First-principles data

r2SCAN gives YSbSe [P4/nmm, tetragonal] a cell volume per atom of 25.4 Å3/atom.